First-principles data

1. orthorhombic OsGaAl (Fdd2): PBE density 11.12 g/cm³, energy above competing phases 26 meV/atom, cohesive energy 5.18 eV/atom
2. Fe2O3 (R-3m): r²SCAN+U density 4.84 g/cm³ [experiment: Fe2O3 (hematite, R-3c): density 5.12 g/cm³]
3. tetragonal CaMnZnGe2 (I-4m2): r²SCAN density 5.38 g/cm³, energy above competing phases 3 meV/atom, cohesive energy 3.36 eV/atom, states at Fermi level 0.34 per eV per atom
4. hexagonal Ta3Mn3B2C (P-62m): PBE density 12.53 g/cm³, cohesive energy 6.79 eV/atom, states at Fermi level 0.34 per eV per atom
5. NaAlSi (Pnma): LAK density 2.24 g/cm³, energy above competing phases 24 meV/atom
6. Na2RhAs (Cmcm), no spin: r²SCAN density 4.38 g/cm³, cohesive energy 2.92 eV/atom, states at Fermi level 0.94 per eV per atom
7. Heusler Cu2HfAl (Fm-3m): PBE density 9.19 g/cm³, energy above competing phases -41 meV/atom, cohesive energy 4.55 eV/atom, states at Fermi level 0.31 per eV per atom
8. trirutile-type LiCoFeF6 (P42nm): r²SCAN+U density 3.94 g/cm³, energy above competing phases -10 meV/atom
9. rhombohedral Y2MgGeO6 (R3): r²SCAN density 5.58 g/cm³, energy above competing phases 51 meV/atom, cohesive energy 6.18 eV/atom
10. orthorhombic Hg2GeO4 (Fddd): r²SCAN+rVV10 density 8.90 g/cm³, energy above competing phases 18 meV/atom, cohesive energy 3.47 eV/atom
11. Rb2MgBe2S4 (C222): PBE density 2.75 g/cm³, energy above competing phases 15 meV/atom, cohesive energy 3.72 eV/atom
12. orthorhombic Sc2Si2B (Cmmm): r²SCAN density 3.22 g/cm³, energy above competing phases 176 meV/atom, cohesive energy 5.33 eV/atom, states at Fermi level 0.31 per eV per atom
13. cubic MnCoRhSi (F-43m): PBE density 8.21 g/cm³, energy above competing phases 39 meV/atom, cohesive energy 5.26 eV/atom, states at Fermi level 0.26 per eV per atom
14. tetragonal AuInSe2 (P-4m2): r²SCAN+rVV10 density 7.17 g/cm³, energy above competing phases 116 meV/atom, cohesive energy 3.29 eV/atom, states at Fermi level 0.02 per eV per atom
15. monoclinic KOs2O5(OH) (C2): r²SCAN+rVV10 density 6.45 g/cm³, energy above competing phases 40 meV/atom, cohesive energy 5.03 eV/atom
16. monoclinic Sr2CuAlO4 (P21/m): r²SCAN+rVV10 density 4.82 g/cm³, energy above competing phases 75 meV/atom, cohesive energy 5.57 eV/atom
17. tetragonal WMnB2 (I-4m2): r²SCAN density 11.48 g/cm³, energy above competing phases 9 meV/atom, cohesive energy 6.32 eV/atom, states at Fermi level 0.34 per eV per atom
18. trigonal LuMn5Bi6 (P-31m): r²SCAN density 9.17 g/cm³, energy above competing phases 61 meV/atom, cohesive energy 2.98 eV/atom, states at Fermi level 0.26 per eV per atom
19. orthorhombic NaCuCl3 (Pnma): r²SCAN density 3.05 g/cm³, energy above competing phases 29 meV/atom, cohesive energy 3.03 eV/atom
20. tetragonal Mn3CuP2 (P-4m2): r²SCAN density 5.38 g/cm³, cohesive energy 3.80 eV/atom, states at Fermi level 0.337 per eV per atom
21. trigonal Pb2(BO3)I (P321): r²SCAN density 6.24 g/cm³, energy above competing phases -33 meV/atom, cohesive energy 4.80 eV/atom
22. Ra3MoO6 (R-3): r²SCAN density 8.02 g/cm³, energy above competing phases 8 meV/atom, cohesive energy 5.37 eV/atom
23. monoclinic ErCo2B2 (C2/c): PBE density 8.73 g/cm³, energy above competing phases 46 meV/atom, states at Fermi level 0.62 per eV per atom
24. monoclinic LuFe2O4 (P2/m): r²SCAN+U+rVV10 density 6.82 g/cm³, energy above competing phases 38 meV/atom
25. cubic Sc6Be16Ge7 (Fm-3m): r²SCAN density 4.15 g/cm³, energy above competing phases 363 meV/atom, cohesive energy 3.92 eV/atom, states at Fermi level 0.32 per eV per atom
26. rhombohedral Li3Lu3As4 (R-3m): r²SCAN density 7.32 g/cm³, energy above competing phases 10 meV/atom, cohesive energy 4.25 eV/atom, states at Fermi level 0.04 per eV per atom
27. LiLaCdAs2 (P-3m1): r²SCAN density 5.63 g/cm³, energy above competing phases 27 meV/atom, cohesive energy 3.53 eV/atom
28. orthorhombic PtHf2O6 (Pnnm): r²SCAN density 8.39 g/cm³, energy above competing phases 164 meV/atom, cohesive energy 6.52 eV/atom
29. orthorhombic BaCeYb2O5 (Cmc21): r²SCAN+U density 8.07 g/cm³, energy above competing phases -17 meV/atom, states at Fermi level 1.05 per eV per atom
30. tetragonal KOH·2H2O (P4/nmm): r²SCAN+rVV10 density 1.98 g/cm³, cohesive energy 3.60 eV/atom
31. Sr2Sb2O2S3 (P-1): r²SCAN density 4.47 g/cm³, energy above competing phases 8 meV/atom, cohesive energy 4.29 eV/atom
32. monoclinic BaHgTe2 (C2/m): r²SCAN+rVV10 density 6.26 g/cm³, energy above competing phases 134 meV/atom, cohesive energy 3.00 eV/atom